Calculated properties

An O atom (bonded to 1 In, 1 Ga and 1 Zn; to 1 In and 3 Zn without the defect; 1.64 Å from the defect) at an O vacancy holding one H (charge +1; as H on metal; the missing O was bonded to 1 In, 1 Ga and 1 Zn; nearest metals In at 1.7 Å, Ga at 2.1 Å, Zn at 2.2 Å, Zn at 2.8 Å and Ga at 3.0 Å) in a-InGaZnO₄ (cooling rate 3 K/ps) was studied in LAK on r²SCAN geometries (remark: such values missed their lab check; a learned potential made the glass), where its nuclear quadrupole coupling constant C_Q of ¹⁷O equals 4.85 MHz.